| Crystal | Space group | System | experiment | Method | Crystal cohesive energy [eV per atom] |
|---|---|---|---|---|---|
| SnF4 | I4/mmm | - | cohesive energy = 3.69 eV per atom (heats of formation) | r2SCAN+rVV10 | 4.08 |
| xenotime YPO4 | #141 | - | - | r2SCAN | 6.45 |
| orthorhombic CaCl2 | #58 | - | cohesive energy = 290.8 kcal/mol (standard atomization enthalpy) | r2SCAN | 4.30 |
| orthorhombic BaHgS2 | #26 | - | - | r2SCAN | 3.49 |
| tetragonal SrC2 | I4/mmm | - | - | r2SCAN | 5.81 |
| chalcopyrite AgAlS2 | - | - | - | r2SCAN+rVV10 | 4.17 |
| trigonal MnBr2 | #164 | using the Hubbard-U-corrected r2SCAN-rVV10 structure | cohesive energy = 3.09 eV per atom (heats of formation) | RPA | 2.91 |
| calcite-type FeBO3 | #167 | - | - | r2SCAN+rVV10 | 6.12 |
| rock-salt EuS | #225 | - | cohesive energy = 204.8 kcal/mol, or 4.44 eV per atom (298 K) | r2SCAN | 5.02 |
| AlB2-type CrB2 | P6/mmm | - | - | r2SCAN | 5.62 |
| L12 FeNi3 | #221 | - | - | r2SCAN | 4.79 |
| CsCl-type GdRh | - | - | - | r2SCAN | 5.51 |
| hexagonal EuAuSb | #194 | - | - | r2SCAN+rVV10 | 3.99 |
| tetragonal Hf3Si2 | #127 | - | - | r2SCAN+rVV10 | 6.80 |
| tetragonal MnGeP2 | #122 | - | - | r2SCAN | 3.75 |
| orthorhombic HgCdSBr | #65 | - | - | r2SCAN+rVV10 | 2.00 |
| Nb2AlC MAX phase | #194 | - | - | r2SCAN | 6.61 |
| cubic Ag2MoO4 | #227 | - | - | r2SCAN | 4.54 |
| cubic Au2HfAl | #225 | - | - | r2SCAN+rVV10 | 5.04 |
| L21 Ni2MnIn | - | - | - | r2SCAN | 3.94 |
| C15 YbAl2 | - | - | - | r2SCAN | 3.58 |
| cubic GdIr2 | #227 | - | - | r2SCAN+rVV10 | 7.31 |
| fluorapatite (Ca5(PO4)3F) | - | - | - | r2SCAN | 5.90 |
| cubic SrF2 | - | r²SCAN-relaxed geometry | cohesive energy = 5.28 eV per atom (heats of formation) | AFQMC | 5.37 |
| spinel CdCr2S4 | #227 | - | - | r2SCAN+rVV10 | 4.04 |
| MnP-type PtSi | - | - | - | r2SCAN | 5.85 |
| hexagonal Hf5Sn3 | #193 | r²SCAN-relaxed geometry | - | RPA | 5.63 |
| cubic ReSi | #198 | - | - | r2SCAN | 6.31 |
| 1T-ZrS2 | P-3m1 | on the r2SCAN+rVV10 structure | cohesive energy = 5.98 eV per atom (heats of formation) | AFQMC | 5.85 |
| orthorhombic Zn2PN3 | #36 | - | - | r2SCAN | 3.98 |
| B33 HfPt | Cmcm | - | - | r2SCAN+rVV10 | 7.61 |
| Mg4Nb2O9 | P-3c1 | - | - | r2SCAN+rVV10 | 6.14 |